Calculated properties

Q: What does r²SCAN+U+rVV10 give for BiCu₃Co₄O₁₂ (space group Im3̄)?
A: The net spin moment is 0.00 μB/atom.

Task: estimate the HSE06+D3 result for HfSnTe4 (space group Cmc21).
Answer: net spin moment 0.00 μB/atom